Calculated properties

- Fe (Im-3m), nitrogen interstitial at an edge dislocation with Burgers vector b = 1/2⟨111⟩, b = 1/2⟨111⟩, line direction ⟨112⟩, slip plane (110), defect spacing of 7.0 Å along the line: RPBE nearest-neighbor distance of N in the bulk 1.76 Å, Lowdin charge of N, bulk -0.87 e
- Rh (Fm-3m), nitrogen interstitial at an edge dislocation with Burgers vector b = 1/2⟨110⟩, b = 1/2⟨110⟩, line direction ⟨112⟩, slip plane (111), defect spacing of 9.3 Å along the line: GGA-PBEsol distance between N and its closest neighboring atom at the core 1.89 Å, Löwdin Q(N), core site -0.51 e, lowest-energy site to core center distance 3.4 Å, excess Voronoi volume of its most stable site in the clean dislocation core 4.8 %
- Cu (Fm-3m), nitrogen interstitial at an edge dislocation with Burgers vector b = 1/2⟨110⟩, b = 1/2⟨110⟩, line direction ⟨112⟩, slip plane (111), defect spacing of 8.7 Å along the line: GGA-PBEsol nearest-neighbor distance of N in the bulk 1.9 Å, Lowdin charge of N, bulk -1.28 e
- Si (Fd-3m), interstitial N at the perfect screw dislocation, Burgers vector 1/2⟨110⟩, line along ⟨110⟩, core structure: glide set, reconstructed with a double period, one defect per 15.4 Å of line: r²SCAN nearest-neighbour distance of N in the bulk, charge state 0 1.72 Å, Lowdin charge of N, bulk defect in charge state 0 -0.94 e, local magnetic moment of N in the bulk host, charge state 0 (Hirshfeld partitioning) 0.04 Bohr magnetons, relaxation volume Ω_rel in the bulk for charge state 0 4.6 Å^3